Simulation summary

When the aqueous conversion of [Fe(NH3)5(H2O)]²⁺ (octahedral, quintet) to [Fe(NH3)5]²⁺ (trigonal bipyramidal, quintet) (balancing H2O in the liquid state) is calculated with PBE0-D3(BJ)/SMD//B3LYP-D4 with no outer waters (remark: not checked against measurements), the standard Gibbs energy difference (products − reactants) at 25 °C is 2.6 kJ/mol.
When gaseous S(OH)⁺ (triplet, cation of: hydroxosulfur) is calculated with ωB97M-V//ωB97X-D3(BJ) (remark: the singlet is spin-contaminated, so the true gap is probably about twice this), the E(singlet) − E(triplet) is 0.29 eV.
When the reaction Ge-S + H2O → Ge-OH + H-S of one molecule with one Ge-S bond in amorphous GeS2 (at one 2.26 Å bond picked as typical, with the attacked Ge bonded to 4 S, and the leaving S to 2 Ge at an angle of 82° to the bond) is calculated with r2SCAN+rVV10 (remark: not checked against measurements; a learned potential made the glass), the pre-reactive complex energy relative to the separated reactants (free molecule and empty glass) is -0.08 eV.
We ran transition-state theory on rev-vdW-DF2//r2SCAN+rVV10 on the reaction O-GaMe2* + NH2 → O-GaMe(CH2)* + NH3 (hydrogen abstraction by a radical; following O-H* + GaMe3 → O-GaMe2* + CH4; the grafted Ga is bonded to one O and one OH of the surface) on α-cristobalite SiO2(101) with 4.9 single silanols per nm² (1.63 nm² cell) (remark: not checked against measurements; a lower path may exist; depends by tenths of an eV on whether the radical is hydrogen-bonded; depends on whether the radical takes a hydrogen bond) and found that its base-10 logarithm of the forward reaction rate (s⁻¹ per vacant site) for the gaseous reactant at 1 Torr and 100 °C is 3.4, its base-10 logarithm of the forward reaction rate (s⁻¹ per vacant site) for the gaseous reactant at 1 Torr and 200 °C is 3.2, its base-10 logarithm of the forward reaction rate (s⁻¹ per vacant site) for the gaseous reactant at 1 Torr and 300 °C is 3.2, its base-10 logarithm of the forward reaction rate (s⁻¹ per vacant site) for the gaseous reactant at 1 Torr and 400 °C is 3.2, its log10(k/s⁻¹) from the adsorbed state at 100 °C is 7.1 and its log10(k/s⁻¹) from the adsorbed state at 200 °C is 8.2.